Simulation summary

Ba2InO3I in P4/nmm by r2SCAN+rVV10 => mean Bader charge (Ba) 1.52 e, mean Bader charge (In) 1.83 e, mean Bader charge (O) -1.38 e, mean Bader charge (I) -0.72 e
Ca3AlAs3 (calcium aluminum arsenide) in Cmce by r2SCAN with spin–orbit coupling => valence spin splitting 0.00 meV, valence spin splitting coefficient α 0.00 eV Å, conduction spin splitting 0.00 meV, conduction spin splitting coefficient α 0.00 eV Å
Ca(BF4)2 in C2/m by r2SCAN+rVV10 => calculated band gap 9.24 eV
Zr2Co3Si4 (zirconium cobalt silicide) in Cmce by DFT-r2SCAN => states at the Fermi level 0.46 per eV per atom